DFT results

[PET-OMat-S (machine-learned potential)] Y3Sc2BN6 (space group P2/m): E_f = -1.08 eV atom⁻¹
[DFT-PBE] Ba3ZrTi2O9 (space group Cmmm), -0.8% uniaxial strain along [100] (remark: doubtful: the result may have an error that comes from the set-up or the analysis): electron band mass = 0.64 m₀
[DFT-PBEsol] FePtNi6 (space group Pmm2): maximum distance from Ni to its first-shell neighbors = 2.586 angstrom
[DFT-PBEsol] ordered Hf0.5Zr0.5O2 (space group Cmmm), ε_[001] = +0.8%, uniaxial: maximum distance from O to its first-shell neighbors = 2.100 angstrom, ⟨ε_⊥⟩ = -0.264 %
[DFT-PBE] ordered Ba0.5Ca0.5O (space group P-6m2): stiffness matrix element C13 = 23.54 GPa, stiffness matrix element C33 = 216.5 GPa, stiffness matrix element C44 = 11.99 GPa
[WC] kappa-Fe3AlC (space group Pm-3m): mean density of states in a window of roughly ±0.2 eV centred on E_F = 0.882 states/eV per atom, spin polarization ratio near the Fermi energy = -61.99 %, largest atomic spin magnetic moment = 1.047 Bohr magnetons
[DFT-PBEsol] cubic BaSi2 (space group P4132): E_f = -0.43 eV atom⁻¹ [lab value: BaSi2 (Pnma): formation enthalpy -36.6 kcal/mol (298 K)]
[DFT-PBEsol] Cd5ZnS5Se (space group P2): cell parameter a = 5.792 angstrom, unit cell dimension b = 5.794 angstrom, c-axis length = 9.157 angstrom, crystallographic density D_x = 4.936 g/cc, average nearest-neighbor distance ⟨d_NN⟩ = 2.455 angstrom, angle β between the conventional lattice vectors a and c = 108.4 degrees
[HSE06@PBE] KMgHBr2 (space group Pmmm), using the RbMgHBr2 cell parameters: calculated smallest direct gap = 5.409 eV
[WC] Li4CuAsF3 (space group P6/mmm), under 4.5 GPa pressure: mean density of states in a window of roughly ±0.2 eV centred on E_F = 0.415 states/eV per atom
[DFT-PBE] ordered ReSe1.5S0.5, sheet, strained +0.75% along both in-plane axes: calculated bandgap energy = 1.38 eV
[rVV10] W2MoS6, sheet, strained -0.5% along both in-plane axes: IP = 5.89 eV